Calculated properties

pristine (0001) facet of α-phase Al2O3, C atom (in C3H5O2; bonded to 2 O and C) of reacted EtCOOH (split into C3H5O2 (on Al) and H (on O)), coverage 0.73 per nm² by PBEsol ΔSCF on r²SCAN+rVV10 geometries (remark: other products may be lower; less sure, as electrons probably drifted into a level that the hole pulls down) => core-level C 1s binding energy (from the vacuum level of the adsorbate-free surface, calibrated to one measured line) 293.66 eV
model native oxide of Cu: Cu2O(100), bridging OH coverage 5.6 per nm², reaction C2H5O* → C2H4 + OH* at a full inhibitor layer of ethanol (bound by EtOH + OH* → C2H5O* + H2O; 5.6 per nm²), 1.43 nm² cell by transition-state theory on rev-vdW-DF2//r²SCAN+rVV10 (remark: r2SCAN+rVV10 missed its lab check on layers' densities and losses) => Arrhenius activation energy of the forward reaction (250 °C) 2.29 eV, log10 of the rate constant of the forward reaction in s⁻¹ (250 °C) -8.5, log10 of the reverse rate constant in s⁻¹ (250 °C) -5.2